Sn2GeSi2 (C2/m), (100) surface, 10.4 Å film, hydrogen-capped by DFT (PBEsol) → E_vac − E_CBM 3.99 eV
Li2AgAsS4 (100) surface (I-42m), film 11.1 angstroms in thickness by r2SCAN+rVV10 → E_vac − E_CBM 4.54 eV
LiAlSe2 (110) surface (I-42d), film 8.3 angstroms in thickness by HSEsol → E_vac − E_CBM 3.03 eV
CsInBr3 (R-3), (10-10) surface, 7.0 Å film by HISS → E_vac − E_CBM 3.35 eV
Sr2HfSnO6 (I4/m), (100) surface, 8.5 Å film by PBE0@PBE → E_vac − E_CBM 2.71 eV
Ga2SeS (Pm), sheet, 1 layer by r2SCAN+D3(BJ) → E_vac − E_CBM 3.54 eV
Zr2Sn3S3Se7 (Cm), 2D sheet, 2L by HSE06+D3(BJ) (remark: doubtful: this k-mesh is coarse for a metal) → E_vac − E_CBM 5.92 eV
RbHS (11-20) surface (R3m), film 10.3 angstroms in thickness by HSE12s → E_vac − E_CBM 1.47 eV
CsRb4F5 (100) surface (C2/m), film 17.4 angstroms in thickness by DFT (r2SCAN) → E_vac − E_CBM 0.74 eV
HfPt4S4Se6 (Cm), 2D sheet, thickness 1 layer by optB88-vdW → E_vac − E_CBM 4.70 eV
LiLuS2 (001) surface (I4_1/amd), film 8.1 angstroms in thickness by DFT (PBEsol) → E_vac − E_CBM 3.39 eV
Mo2SSeTe2, neutral Se-site vacancy (VSe) in a sheet, 36 atoms/cell by DFT (r2SCAN) (remark: doubtful) → E_vac − E_CBM 4.43 eV
LaTaN2O (010) surface (Pbcm), film 5.6 angstroms in thickness by TM → E_vac − E_CBM 2.23 eV
KNO2 (001) surface (P2_1/c), film 10.1 angstroms in thickness by DFT (LDA) → E_vac − E_CBM 2.73 eV
LiI (110) surface (Fm-3m), film 8.4 angstroms in thickness by MS-PBEl → E_vac − E_CBM 1.66 eV; vs expt.: LiI (Fm-3m): electron affinity 1.4 eV
Pb3CdTe4 (11-20) surface (R-3m), film 11.2 angstroms in thickness by DFT (r2SCAN) → E_vac − E_CBM 3.97 eV